Calculated properties

MnFe5In4 in P4/mmm | HISS (remark: doubtful: the cell isn't fully relaxed) | magnetic moment per atom: 1.91 μ_B/atom